Simulation summary

TiSn3S8 (P-3m1), on the lattice of TiSn3Se8
functional: r2SCAN+rVV10
calculated smallest direct gap: 0.714 eV

MnCo₇ (P4/mmm, no. 123)
functional: DFT (PBE)
magnetic moment: 1.92 μB per atom

Co₃Al₂GeO₈ (Imm2, no. 44), uniaxially strained by -0.75% along [100]
functional: DFT (PBEsol)
lattice constant a: 5.524 Å
lattice constant b: 5.805 Å
lattice constant c: 8.332 Å
density: 5.362 g/cm³
mean distance to the nearest neighbour: 1.866 Å
shortest distance from Ge to its first shell of neighbours: 1.821 Å

wurtzite AlP (P63mc)
functional: DFT (PBE)
volume: 20.9 Å³ per atom

NiCoZnSi (F4̄3m, no. 216), under 6 GPa pressure
functional: PET-OMat-S (machine-learned potential)
volume: 11.2 Å³ per atom

TlGaPAs (Pmm2, no. 25)
functional: DFT (PBEsol)
remark: doubtful
shear modulus (Hill average): 32.08 GPa
Young's modulus (Hill average): 82.02 GPa
Poisson's ratio (Hill average): 0.278
longitudinal speed of sound in a polycrystal: 4.048 km/s
transverse speed of sound in a polycrystal: 2.243 km/s
elastic Debye temperature: 255.3 K

tetragonal BiOCl (P4/nmm, no. 129), under 8 GPa pressure
functional: PBE+D3(BJ)
change in volume: -9.423 %

Zn3SeTe2 (I-4m2), +1.2% uniaxial strain along [001]
functional: DFT (PBEsol)
electron effective mass: 0.08 electron masses

LiO₄I (I4₁/a, no. 88)
functional: PBEsol+D3
remark: doubtful: the cell is unstable against strain in DFT
elastic constant C44: 7.11 GPa
Poisson's ratio (Hill average): 0.387
longitudinal speed of sound in a polycrystal: 3.711 km/s
transverse speed of sound in a polycrystal: 1.593 km/s
elastic Debye temperature: 235.5 K

Ga2AlAs3 (Cm)
functional: DFT (PBE)
volume: 23.7 Å³ per atom

WSiC₂ (P3m1, no. 156), +2.4% biaxial strain in (101̄0), no Poisson relaxation
functional: PET-MAD-S 1.6 (machine-learned potential)
energy relative to the unstrained cell: 22.92 meV/atom
mean in-plane stress, positive in tension: 12.73 GPa

Ba₂ZrHfO₆ (P4/mmm, no. 123)
functional: DFT (PBE)
formation energy: -3.34 eV per atom

ReMoS₂Te₂ (P3m1, no. 156)
functional: PBE+D3(BJ)
volume: 19.9 Å³ per atom

NaRh₃Cr₂O₈ (R3m, no. 160)
functional: DFT (r2SCAN)
largest spin moment on one atom: 3.400 μB

SnSiGe₂O₈ (P2/m, no. 10), +3.38% [001]/[010] shear strain
functional: DFT (PBE)
mean distance to the nearest neighbour: 1.874 Å
shortest distance from Sn to its first shell of neighbours: 2.000 Å
longest distance from Sn to its first shell of neighbours: 2.115 Å

La₂NiHfO₆ (P4/mmm, no. 123)
functional: DFT (PBEsol)
magnetic moment: 0.05 μB per atom